formula & symmetry & system & theory & RPA-corrected oxygen vacancy formation energy [eV] \\
\hline
monoclinic Y$_2$MgPdO$_6$ & P2$_1$/c & $\mathrm{V_{O}}^{0}$ & r²SCAN with the RPA's correction & 3.14 \\
MoTeO6 & R-3 & neutral O vacancy & r²SCAN with the RPA's correction & 1.44 \\
tetragonal Sr$_3$LaAl$_2$Ta$_2$O$_{12}$ & P$\bar{4}$m2 & $\mathrm{V_{O}}^{0}$ & r²SCAN with the RPA's correction & 6.05 \\
calcite-type InBO$_3$ & - & $\mathrm{V_{O}}^{0}$ & r²SCAN with the RPA's correction & 6.10 \\
rhombohedral CuSc$_3$O$_6$ & R3 & $\mathrm{V_{O}}^{0}$ & r²SCAN with the RPA's correction & 2.17 \\
cubic NaAg$_3$O$_4$ & Pm$\bar{3}$n & $\mathrm{V_{O}}^{0}$ & r²SCAN with the RPA's correction & 0.67 \\
rhombohedral ScIn(BO$_3$)$_2$ & R$\bar{3}$ & $\mathrm{V_{O}}^{0}$ & r²SCAN with the RPA's correction & 6.29 \\
orthorhombic Li$_2$MgZrO$_4$ & Imm2 & $\mathrm{V_{O}}^{0}$ & r²SCAN with the RPA's correction & 7.29 \\